Computed values

Q: What does DFT (PBE) give for a (001)-oriented RuNiGe2 surface (P2_1) (film thickness 4.7 Å)?
A: The vacuum work function is 4.5 eV.

Q: What does mBJ give for InGaAl2O6 (P1)?
A: The electron effective mass is 0.41 mₑ.

Task: estimate the DFT (PBE) result for F_i (q = 0) in Rb2IrF6 (P-3m1) (cell size N_atoms = 27).
Answer: largest atomic shift in the host crystal 0.816 angstrom

Task: estimate the optB88-vdW result for a (100)-oriented InAg3 surface (I4/mmm) (film thickness 6.3 Å).
Answer: γ_surf 1.0 J/m^2

Task: estimate the DFT (PBE) result for In substituting for Ge in Cu2GeSe3 (Cm) (1 in 5).
Answer: a-axis length 6.931 angstrom, b lattice parameter 11.97 angstrom, c-axis lattice parameter 4.011 angstrom, mean dopant-site bond length (CN = 4) 2.638 angstrom and relative change in volume per atom 1.114 %

Q: What does PET-OMat-S (machine-learned potential) give for Ca2Y2CAs2 (P-6m2) (remark: without LO-TO splitting)?
A: The ω_max(Γ) is 382 cm-1.

Q: What does PBEsol+D3(BJ) give for GaBNP (P-6m2)?
A: The atomic volume is 14 Å³/atom.

Task: estimate the WC result for a 2D sheet of SnPtSe3S (remark: doubtful: it includes the strain energy of another functional's geometry).
Answer: enthalpy of mixing from the two-dimensional end members SnPtSe4 and SnPtS4 of the same structure type 2.338 meV/atom

Task: estimate the DFT (PBEsol) result for ordered Na0.5Li0.5Ta0.5Nb0.5O3 (C2).
Answer: crystallographic density Dx 5.149 g/cm³, average distance from each atom to its closest neighbor 1.993 angstrom, a-axis length 5.122 angstrom, b lattice parameter 9.657 angstrom, c-axis lattice parameter 5.286 angstrom and angle between the a and c axes of the conventional cell 99.58 degrees

Task: estimate the DFT (r2SCAN) result for Cu substituting for Au (9-fold site) in RbAu4In6 (P-6m2) (12.5% Cu).
Answer: a-axis length 8.149 angstrom, c-axis lattice parameter 4.459 angstrom, mean dopant-site bond length (CN = 9) 2.843 angstrom and relative change in volume per atom -1.450 %

Q: What does DFT (PBEsol) give for a (010)-oriented GeZrO4 surface (Cmmm) (film thickness 13.4 Å)?
A: The γ_surf is 1.1 J/m^2.

Q: What does rVV10 give for Bi_Se (site 4 of 4) in WHf3Se8 (Pmm2) (1 in every 16 substituted)?
A: The electronic DOS in a window of about ±0.4 eV centered on the Fermi energy is 0.537 states/eV per atom.